DFT results

Compound; Space group; Case; Theory; Remark; Result
Sc₂CrH₆; Fm3̄m; (111) facet, thickness t = 7.5 Å; PET-OMat-S+D3(BJ) (machine-learned potential); -; E_surf 1.36 J/m²
β-GaSe; -; B on the Se site (B(Se)), on 1 of 16 sublattice sites; r2SCAN+D3(BJ)-ATM; -; energy of substitution 4.35 eV
Na₄InBr₅; I4/m; -; DFT (r2SCAN); -; ΔEf -1.65 eV per atom
CuIrS₂; P2/m; (100) facet, thickness t = 5.9 Å; hybrid DFT (HSE06); -; E_vac − E_VBM 4.60 eV
CoPt3; Pm-3m; (111) surface, 8.8 Å film; hybrid DFT (HSE06); doubtful: it includes the strain energy of another functional's geometry; E_surf 1.69 J/m²
MgBe₇C₄; P4̄3m; -; SG4; -; ΔEf 0.00 eV per atom
Ca₂SnTe₃; Immm; (010) facet, thickness t = 9.5 Å; PET-OMat-S (machine-learned potential); -; E_surf 0.26 J/m²
Cd₄Zn₄S₅Te₃; P3m1; -; DFT (r2SCAN); -; "length of lattice vector a 4.168 Å; c-axis lattice parameter 27.42 Å"
NbTi₂Si₂C₅; P3m1; B on the C site (B(C)) (next to 3 Si and 1 Ti), on 1 of 15 sublattice sites; DFT (r2SCAN); -; "length of lattice vector a 3.274 Å; c-axis lattice parameter 13.35 Å; average of the 4 shortest interatomic distances from the doping site 2.046 Å; atomic volume change ΔΩ/Ω0 1.269 %"
KLiRhF₆; P312; neutral F vacancy defect (Vac(F)), cell size N_atoms = 27; hybrid DFT (HSE06); -; "theoretical largest eigenvalue gap in the neighborhood of the Fermi level 1.951 eV; theoretical energy gap between occupied and unoccupied states 1.022 eV; total magnetic moment per cell 2 μB; largest atomic spin magnetic moment 0.689 μB"
CrNi₁₄Ga; P4/mmm; neutral Ni vacancy defect (Vac(Ni)) (site 2 of 5), cell size N_atoms = 32; DFT (r2SCAN); -; "avg. 1NN radial relaxation around the defect (+ outward, − inward) -0.022 Å; maximum host-atom displacement 0.035 Å"
RbAuSeS2; C2/c; (100) surface, 12.1 Å film; sX-LDA; -; theoretical direct gap Eg,dir 2.018 eV
Sn₄SSe₇; Cm; -; rVV10; doubtful: the gap is so narrow that the bands may be inverted; electron band mass 0.26 m_e
Ta2CS2; -; V substituting for Ta in a sheet, 1 in 14; hybrid DFT (HSE06); -; DOS within ~0.4 eV of EF 0.214 states/eV per atom
In₅GaP₄As₂; P3m1; neutral As self-interstitial (Asᵢ), cell size N_atoms = 36; r2SCAN0; doubtful; "total magnetic moment per cell 0.000 μB; largest atomic spin magnetic moment 0.000 μB"
NaAgV₂O₄F₄; P2/c; -; PBEsol+U; -; "theoretical largest eigenvalue gap in the neighborhood of the Fermi level 2.035 eV; theoretical energy gap between occupied and unoccupied states 2.035 eV"